Calculated properties

Crystal & Space group & Case & Theory & Result \\
\hline
CsKTeF$_{6}$ & P312, no. 149 & - & r²SCAN & median optical transition energy 9.260 eV \\
AgCuZnSiSe$_{4}$ & I$\bar{4}$, no. 82 & - & r2SCAN+rVV10 & median optical transition energy 4.881 eV \\
AgInTe2 & Pmc21 & - & GW (G0W0@HSE06) & median optical transition energy 4.354 eV \\
beta-AgAlO$_{2}$ & - & +1.5% uniaxial deformation along [010], cell otherwise fixed & PBEsol & median optical transition energy 6.884 eV; total energy per atom referenced to zero strain 1.432 meV/atom; σ$_{uniaxial}$ (tensile > 0) 2.613 GPa \\
PbSnO$_{3}$ & R3c, no. 161 & - & PBEsol & median optical transition energy 6.142 eV \\
AgBGeSe$_{4}$ & I$\bar{4}$, no. 82 & - & HSE06+BSE & median optical transition energy 4.788 eV \\
Mg$_{2}$Pb$_{5}$S$_{5}$Se$_{2}$ & Cm, no. 8 & lattice fixed to that of Mg$_{2}$Cd$_{5}$S$_{5}$Se$_{2}$ & r²SCAN & median optical transition energy 3.732 eV \\
GeF$_{4}$ & I$\bar{4}$3m, no. 217 & - & r2SCAN+D3(BJ) & median optical transition energy 14.09 eV \\
SrAg$_{2}$SnS$_{3}$Se & P2, no. 3 & - & HSE06 & median optical transition energy 6.003 eV \\
Li2LaYS4 & I-4m2 & on the lattice of Li2YLuS4 & PBEsol & median optical transition energy 5.606 eV \\
Sb$_{2}$STe$_{2}$ & P2/m, no. 10 & [010] axis strained uniaxially by +1% & r2SCAN+D3(BJ) & median optical transition energy 1.836 eV; total energy per atom referenced to zero strain 0.573 meV/atom; σ$_{uniaxial}$ (tensile > 0) 0.620 GPa \\
CaPbTe$_{2}$ & P4/mmm, no. 123 & - & PBEsol & median optical transition energy 2.203 eV \\